Simulation summary

We ran r²SCAN on a complex of an As-on-Ga antisite and Cu at the Ga position (As_Ga–Cu_Ga) in GaAs (charge 0, atom: As with 1 Cu at 2.36 Å and 3 Ga at 2.41 to 2.42 Å, 2.4 Å from the defect) and found that its ground-state partial charge on arsenic from Bader analysis is -0.59 e and its change in As Bader charge relative to the perfect crystal is 0.08 e.
We ran LAK on r²SCAN geometries on an O atom (bonded to 2 Ga and 2 Zn; 2.77 Å from the defect) at an O vacancy holding one H (charge -1; as H on metal; the missing O was bonded to 1 In and 2 Ga; nearest metals Ga at 1.7 Å, Ga at 1.8 Å, In at 2.4 Å, Zn at 2.8 Å and Zn at 3.2 Å) in am-InGaZnO4 (remark: such values missed their lab check; a learned potential made the glass; metals trap two of the electrons, and in HSE06 such forms are almost never as stable as charge +1) and found that its ¹⁷O QCC (C_Q) is -3.95 MHz.
We ran harmonic transition-state theory on optB88-vdW//rev-vdW-DF2 on the reaction SiH3N(CH3)2* → N(CH3)2* + SiH3* on Si-terminated C54-TiSi2(111) precovered with 3.9 (Cp) per nm² (surface cell area 1.82 nm²) (remark: the same calculation in rev-vdW-DF2 missed its lab check on clean surfaces' barriers; it may split as it lands; the layer has a lower arrangement that the search missed; the surface itself rearranges; the layer rearranges into a higher form than its reference, and a lower one may exist; getting through the layer probably has a higher barrier; may be too fast, as any rise to the separated fragments isn't counted) and found that its lg(k_fwd/s⁻¹) at 200 °C is -2.3, its lg(k_fwd/s⁻¹) at 300 °C is -0.2 and its lg(k_fwd/s⁻¹) at 400 °C is 1.2.
We ran r²SCAN on r²SCAN+rVV10 geometries on a C atom (bonded to 2 H, N and C; one of 2 alike) of intact adsorbed SiH3(NEt2) on bare Mo(110) (coverage 0.89 per nm²) (remark: at best metastable, as a reacted form is lower) and found that its Bader effective charge of carbon in the ground state is 0.35 e, its Bader charge on core-ionised C, counting the hole's positive charge is -0.76 e and its Bader electrons gained by the adsorbate upon core-hole creation (overestimates the charge transfer) is 0.52.
When polar orthorhombic (Pca21) HfO2 with Ti on 12.5% of the cation sites ((111) film at 0% biaxial strain, one quasi-random Hf28Ti4O64 cell, uniform polarization reversal with the polar and spacer layers swapping roles) is calculated with r²SCAN+rVV10 (remark: this method missed its lab check; real films switch at far lower fields), the intrinsic coercive field from max. dE/dP along the path, forward switching is 9.3 MV/cm and the homogeneous-switching coercive field from the path's steepest slope, backward is 9.5 MV/cm.
We ran r²SCAN+rVV10 on rev-vdW-DF2 geometries on an ordered monolayer of the phosphonic acid C12H27O3P (R-PO(OH)2 → RPO3H* + H*, R = dodecyl, H* on a surface anion) on unmodified RuO2 (110) surface (coverage 5.1 molecules nm⁻², 2 per surface cell) (remark: not checked against measurements; r2SCAN+rVV10's magnetism here may be an artefact) and found that its WF of the uncoated surface is 5.60 eV.
When a free-standing (111) film of 6 cation layers cut from polar orthorhombic (Pca21) ZrO2 (polar axis c, with 1 × (OH⁻ added on the positive face and H⁺ added on the negative face), doped with 2 Y for Zr and 1 O vacancy per 46 Å² cell, dopants in the outermost cation layer at the polarization's positive face) is calculated with r²SCAN+rVV10 (remark: this method missed its lab check; includes a lasting rearrangement of the host), the segregation energy of Y dopants from mid-film sites (negative if energetically favourable) is -1.032 eV per Y.
We ran HSE06+D3(BJ) on an N vacancy near the interface of h-BN on monolayer WSe2 (5.1 Å into the h-BN from interface 1, at a site bonded to 3 B) (remark: one site in one model; includes a wider rearrangement of the stack; this method missed its lab check) and found that its optical charge transition level from 0 to +1 with respect to the VBM of single-layer WSe2, positive upward is 0.88 eV, its reorganization energy in the final charge state, q = 0 → +1 is 0.84 eV and its ΔQ between the relaxed geometries of charge states +1 and 0 is 2.0 amu^½ Å.
When Br trapped at a vacancy of Al in TiAl3 (I4/mmm) (the lowest of the inequivalent Al sites, Br next to 4 Ti and 8 Al) is calculated with r²SCAN+rVV10 on rescaled r²SCAN geometries (remark: not checked against measurements), the interstitial Br–vacancy binding energy without zero-point correction (positive = attractive) is 5.34 eV and the Br–vacancy binding energy (relative to interstitial Br, positive for attraction, with r2SCAN ZPE correction) is 5.33 eV.
When SiF2CH3_ads on platinum (111) is calculated with rev-vdW-DF2 (remark: this method missed its lab check), the ΔE_form (ref. CH4(g), SiH4(g), HF(g), H2(g)) is -3.83 eV.
When a complex of F at the O position and W at the Hf position (F_O–W_Hf) in HfZrO4 (No. 7) (polar orthorhombic phase, Hf and Zr in alternate (001) planes, charge 0, spin 3/2, on the O site with 2 Hf and 1 Zr at a mean 2.11 Å, about C1 symmetry, nucleus: Zr with 7 O at 2.04 to 2.25 Å, 3.35 Å from the atom with the most spin) is calculated with PBEsol on HSE06 geometries (remark: not checked against measurements), the e²qQ/h (⁹¹Zr) is 16.0 MHz.
We ran RPBE ΔSCF on r²SCAN+rVV10 geometries on a C atom (bonded to 3 H and C; C-C 1.51 Å) of intact adsorbed Hf(NEtMe)4 on Ru(0001)-p(2×2)-O (θ = 1/4, hcp sites) (adsorbate coverage of 0.57 per nm²) (remark: not checked against measurements) and found that its core-level C 1s binding-energy shift (relative to C bonded to 3 H and C in gaseous Hf(NEtMe)4, after adding the adsorbate-free surface's work function) is -0.47 eV.
We ran r²SCAN on HSE06 geometries on Co on Al's site in alpha-Al2O3 (R-3c) (charge -1, spin 3/2, about C3 symmetry) and found that its net unpaired spin on all aluminum atoms combined is 0.01 electrons, its net unpaired spin on all cobalt atoms combined is 2.65 electrons and its net unpaired spin on all oxygen atoms combined is 0.34 electrons.
When B on Si's site next to La on Hf's site in HfSiO4 (I41/amd) (charge 0, Cs symmetry, local vibrational mode: the 2nd highest of 3) is calculated with r²SCAN (remark: may lie within the host's longitudinal optical band), the proportion of the vibrational mode's kinetic energy localised on the boron of the defect is 0.44, the mode kinetic energy fraction on O at 1.38 Å from the defect B atom (higher value of 2 such neighbors) is 0.13, the KE(O)/KE(mode) for O at 1.38 Å from defect B (lower ratio of 2 such atoms) is 0.13, the fraction of the mode's kinetic energy on one O atom 1.50 Å from the defect B atom is 0.03 and the tilt of the defect B atom's oscillation direction away from the c-axis is 10 degrees.
We ran PBEsol on Cr on graphene (one adsorbed atom) (remark: the same calculation in r2SCAN+rVV10 missed its lab check on metal adatoms) and found that its Ead, free-atom reference (negative for exothermic adsorption) is -0.519 eV.
When gaseous GeMe3(NEt2) (name: (diethylamino)trimethylgermane) is calculated with binary-encounter-Bethe (BEB) theory on G0W0 levels//ωB97X-D3(BJ) (remark: this method missed its lab check), the total electron-impact ionization cross section at the peak is 28.1 Å².
When the gas-phase protolysis Co(EtCp)2 + HCl → Co(EtCp)Cl + EtCpH (EtCpH: 1-ethylcyclopentadiene) is calculated with ωB97M-V//ωB97X-D3(BJ) (remark: this method missed its lab check on activation energies; DFT didn't confirm the whole path), the ΔH≠ at T = 298 K, doublet spin surface, step 2 of 2, relative to separated reactants is 78.1 kJ mol⁻¹.
We ran rev-vdW-DF2 on the band of the C-H stretch of CH3 bonded to N (the lower in wavenumber of 2 such; 2 modes per cell) at the reacting site after the step SiMe3(NMe2) → SiMe3* + NMe2* on clean Rh(111) (cell area 1.0 nm²) (remark: not checked against measurements; the product may have lower forms) and found that its infrared intensity per cell for polarization perpendicular to the surface is 1.2 km/mol.
We ran HSE06 + transition-state theory with r²SCAN prefactors on hydrogen interstitial (H_i) in a-In-Ga-Zn-O with In:Ga:Zn = 3:2:1 (simulation cell of 174 atoms, sample ID 4) (remark: a learned potential made the glass; the activation energy is too high, to judge by measurements) and found that its Arrhenius pre-exponential of the diffusivity as log10(D0 in cm²/s), q = +1, T = 100–400 °C is -1.7.
When the ligand transfer F* + Al(C2H5)3 → C2H5* + AlF(C2H5)2, which hands C2H5 to a top Al atom (originally bonded to 4 F and 2 O) on amorphous AlOF (a-AlOF) (1.39 nm² surface cell) is calculated with RPBE//r²SCAN+rVV10 (remark: r2SCAN+rVV10 missed its lab check on barriers; a higher saddle may lie on the way; a lower path may exist; one site of one small amorphous model; the saddle may be that of another motion; the starting site has a lower form), the energy barrier from the adsorbed state is 1.51 eV, the transition-state energy relative to the separated reactants is 1.85 eV and the transition-state energy relative to the adsorbed products is 1.69 eV.
When CH3C(CH2)NC(CH2)NC(CH2)CH3 on Al/Cu-terminated η2-CuAl(001) (axis setting b < c < a) is calculated with rev-vdW-DF2, the d_min(C–Al), adsorbate C to surface Al is 2.10 Å, the d_min(N–Al), adsorbate N to surface Al is 1.98 Å, the longest C-C bond length in the adsorbate is 1.50 Å and the longest C–N bond in the adsorbed species is 1.43 Å.
We ran PBEsol ΔSCF on r²SCAN geometries on a complex of N at the Se position and a H interstitial defect (N_Se–H_i) in ZnSe (charge 0, atom: Se with 4 Zn at 2.37 to 2.49 Å, 3.5 Å from the defect) (remark: such values missed their lab check, which had only other elements) and found that its Se 3d binding energy shift with respect to the pristine bulk is 0.20 eV.
When single Y atom on Se-deficient freestanding monolayer 1T-HfSe2, with a closest pair of Se atoms removed from the top and bottom surfaces is calculated with HSE06+rVV10 on r²SCAN+rVV10 geometries (remark: the same calculation in r2SCAN+rVV10 missed its lab check; the empty opening is metastable), the −ΔE_ads at the most stable site, relative to the free atom is 4.56 eV and the relative energy of the deepest site (zero: adatom on pristine sheet) is -0.42 eV.
We ran HSE06 on W on Ga's site with added H near the interface of amorphous SiO2 on β-Ga2O3(-201) (2.6 Å into the β-Ga2O3 from interface 1) (remark: one site in one model; includes a wider rearrangement of the stack; its depth differs with its charge; not checked against measurements) and found that its ε(+2/+1) above the β-Ga2O3 valence band maximum is 3.03 eV and its ε(+1/0) above the β-Ga2O3 valence band maximum is 4.06 eV.
We ran rev-vdW-DF2 on r²SCAN+rVV10 geometries on the reaction Si-O + CH3OH → Si-OCH3 + H-O of one molecule with one Si-O bond in borophosphosilicate glass with three B and two P to 14 Si (modelled as Si28B6P4O75) (at one 1.61 Å bond picked as typical, with the attacked Si bonded to 4 O, and the leaving O to 2 Si at an angle of 137° to the bond) (remark: the same calculation in r2SCAN+rVV10 missed its lab check on reaction energies; the glass is a bond-switching model) and found that its energy change on reaction, starting from the free gas and the gas-free glass (negative when favoured) is 0.56 eV.
We ran TASK on r²SCAN geometries on Sn-doped MgZnO2 (Pmc2₁) with 3.12% of the Mg sites replaced by Sn (6.6×10²⁰ cm⁻³) (ordered alloy supercell, periodic charge-neutral doping, pristine r2SCAN lattice constants, SOC not included) (remark: not checked against measurements; other states lie between the host-like edges) and found that its theoretical change in Eg with doping (host-like valence edge to host-like conduction edge) is 0.200 eV.
We ran LAK with a full core hole on r²SCAN geometries on an O atom (neighbours Ga at 1.93 Å (which has 3 O), Zn at 2.06 Å (5 O), In at 2.11 Å (6 O), In at 2.30 Å (6 O); 3.07 Å from the defect) at an O vacancy (charge 0; the missing O was bonded to 1 In, 1 Ga and 1 Zn; nearest metals Ga at 1.7 Å, Zn at 1.9 Å, In at 2.4 Å, Zn at 3.0 Å and Zn at 3.5 Å) in amorphous InGaZnO_x (In/Ga/Zn molar ratio 4/2/3) (remark: such values missed their lab check; a learned potential made the glass) and found that its O K-edge XANES onset shift (same atom, with defect minus without) is -0.29 eV and its O K-edge NEXAFS centroid shift referenced to the same atom without the defect is 0.07 eV.
We ran DD-PBE0 on HSE06 geometries on Mg on Hf's site next to Ta on Hf's site in monoclinic HfO2 (P21/c) (charge -2, spin 1/2, about C1 symmetry, nucleus: Hf with 7 O at 2.06 to 2.24 Å, 3.44 Å from the atom with the most spin) (remark: hardly checked against measurements for such a metal; the isotropic part lacks core polarization) and found that its ¹⁷⁷Hf Fermi contact hyperfine interaction is 11.4 MHz and its ¹⁷⁷Hf anisotropic hyperfine parameter b (A∥ = a + 2b) is 0.37 MHz.
When Hg at the Zn position (Hg_Zn) in ZnO (minimum-energy configuration at every charge state) is calculated with HSE06 (remark: not checked against measurements), the ΔE^f (q = 0, hydrostatic, ΔV/V0 = -1.5%) is 128 meV, the ΔE^f (q = 0, hydrostatic, ΔV/V0 = +1.5%) is -124 meV, the formation enthalpy change of the defect in charge state 0 with -2% equibiaxial strain in the (001) plane is 161 meV, the formation enthalpy change of the defect in charge state 0 with +2% equibiaxial strain in the (001) plane is -180 meV, the change in defect formation energy at -1% strain under uniaxial stress along [100], charge state 0 is 23 meV and the change in defect formation energy at +1% strain under uniaxial stress along [100], charge state 0 is -26 meV.
We ran DD-RSH-CAM on Al at the Zr position (Al_Zr) in t-ZrO2 (remark: this method missed its lab check) and found that its (+1/+3) transition level above the valence band is 2.12 eV, its (+1/+3) transition level below the conduction band is 4.52 eV and its (-1/+1) transition level above the valence band is 2.23 eV.
We ran r²SCAN on F trapped at a vacancy of N in V2N (No. 162) (lowest-energy N site, F coordinated to 6 V) (remark: rough, from a coarse k-mesh) and found that its relaxation volume is 4.1 Å3.
When an H atom (neighbours In at 1.77 Å (which has 4 O), Zn at 1.96 Å (4 O); nearest O at 2.38 and 2.48 Å) at interstitial H (charge -1; as H on metal; nearest metals In at 1.8 Å, Zn at 2.0 Å, In at 2.6 Å, Ga at 3.0 Å and Ga at 3.2 Å) in amorphous InGaZnO_x (In/Ga/Zn molar ratio 4/1/1) is calculated with LAK on r²SCAN geometries (remark: such values missed their lab check, which had only other elements; a learned potential made the glass; usually not the lowest form at this charge), the electric quadrupole coupling constant C_Q of the ²H nucleus is 0.058 MHz and the quadrupole asymmetry parameter η is 0.17.